SrNiOS [P4/nmm] by r2SCAN -> bulk modulus 78 GPa
antiperovskite Mn3RhN by r2SCAN -> bulk modulus 158 GPa
Sc2MgCoC [P4/mmm] by r2SCAN -> bulk modulus 105 GPa
CrPd6Pt [P4/mmm] by r2SCAN -> bulk modulus 187 GPa
Y2SnN [P63/mmc] by r2SCAN -> bulk modulus 100 GPa
YSc2As [Cmcm] by r2SCAN -> bulk modulus 72 GPa
Na4Zr2Si3O12 [R-3c] by r2SCAN -> bulk modulus 102 GPa
Ba8AuGa2 [C2/m] by r2SCAN -> bulk modulus 15 GPa
C20H26CoF8N4O10 [P-1] by r2SCAN+rVV10 -> bulk modulus 18 GPa
CaCO3·6H2O [C2/c] by r2SCAN+rVV10 -> bulk modulus 40 GPa
ZrAl2B6 [P6/mmm] by r2SCAN -> bulk modulus 209 GPa
Y2MoMnSi2C [Cm] by r2SCAN -> bulk modulus 117 GPa